{"compound": "Cu3 Zn2", "space_group": "C2/m, No. 12", "method": "r2SCAN", "imaginary part of the interband dielectric function at 0.5 eV": 25, "imaginary part of the interband dielectric function at 0.75 eV": 33, "imaginary part of the interband dielectric function at 1 eV": 13, "imaginary part of the interband dielectric function at 1.25 eV": 4.9, "imaginary part of the interband dielectric function at 1.5 eV": 2.5, "imaginary part of the interband dielectric function at 2 eV": 1.0}
{"compound": "Ga2 Mg3 Rh1", "space_group": "Immm, No. 71", "method": "r2SCAN", "imaginary part of the interband dielectric function at 0.5 eV": 68, "imaginary part of the interband dielectric function at 0.75 eV": 34, "imaginary part of the interband dielectric function at 1 eV": 23, "imaginary part of the interband dielectric function at 1.25 eV": 22, "imaginary part of the interband dielectric function at 1.5 eV": 21, "imaginary part of the interband dielectric function at 2 eV": 9.8}
{"compound": "B1 C1 Co1 Sc1", "space_group": "P4/nmm, No. 129", "method": "r2SCAN", "imaginary part of the interband dielectric function at 0.5 eV": 55, "imaginary part of the interband dielectric function at 0.75 eV": 27, "imaginary part of the interband dielectric function at 1 eV": 32, "imaginary part of the interband dielectric function at 1.25 eV": 23, "imaginary part of the interband dielectric function at 1.5 eV": 24, "imaginary part of the interband dielectric function at 2 eV": 18}
{"compound": "Cu1 Ir2 Mg3 Y3", "space_group": "P-62m, No. 189", "method": "r2SCAN", "imaginary part of the interband dielectric function at 0.5 eV": 88, "imaginary part of the interband dielectric function at 0.75 eV": 50, "imaginary part of the interband dielectric function at 1 eV": 42, "imaginary part of the interband dielectric function at 1.25 eV": 37, "imaginary part of the interband dielectric function at 1.5 eV": 24, "imaginary part of the interband dielectric function at 2 eV": 18}